Computed values

With optB88-vdW//rev-vdW-DF2, we obtain for the reaction Si2H6* → 2 SiH3* on Ni/Si-terminated NiSi(111) precovered with 2.6 PF3 per nm² (1.16 nm² cell) (remark: the same calculation in rev-vdW-DF2 missed its lab check on clean surfaces' barriers; the surface itself rearranges; the layer rearranges into a higher form than its reference, and a lower one may exist) a reaction barrier measured from the adsorbed reactant of 0.85 eV and a reverse barrier referenced to the products adsorbed separately of 2.35 eV.
With r2SCAN+rVV10, we obtain for the reaction HCl(g) → Cl(surface) + 1/2 H2(g) on Si0.5Ge0.5(100) p(2×2) buckled-dimer surface with 3.3 Cl atoms nm⁻² adsorbed on the initially clean surface (1.23 nm² cell) (remark: this method missed its lab check on metals; one random arrangement of the alloy) a coverage-averaged reaction energy, 0 → this coverage of -1.66 eV.
Calculations on near-interfacial C-site Si in the SiO2/4H-SiC(1-100) system (5.6 Å into the 4H-SiC from interface 2, at a site bonded to 4 Si) with hybrid DFT (HSE06) (remark: one site in one model) yield a net spin magnetic moment in charge state +1 of 1 Bohr magnetons, a nearest-neighbour distance of the Si atom (Si–Si), q = +1 of 2.168 Å, an atomic charge of Si in the intrinsic atomic orbital basis, charge state +1 of -0.11 e and a maximum Hirshfeld spin moment on a single atom (Si), charge state +1 of 0.23 Bohr magnetons.
With DD-r2SCAN, we obtain for Ge substituting for Zr paired with Y substituting for Zr in monoclinic O2Zr [P21/c] (in its lowest form at each charge) (remark: the pair may not be bound; its two charges lie on unlike sites or axes; not checked against measurements) a transition level ε(-/3-) measured from the VBM of 4.57 eV, a dε(-1/-3)/dP, referenced to the VBM of 49 meV/GPa and a pressure coefficient of EC − ε(-1/-3) of -47 meV/GPa.